Calculated properties

| Formula | Case | Functional | Remark | Electric quadrupole coupling constant C_Q of the O-17 nucleus [MHz] | η (EFG) |
|---|---|---|---|---|---|
| amorphous InGaZnO4 quenched at 270 K/ps | O atom (bonded to 3 In and 1 Zn at 2.09 to 2.19 Å), defect-free, quenched sample 7 | r²SCAN | such values missed their lab check; a learned potential made the glass | 1.20 | 0.35 |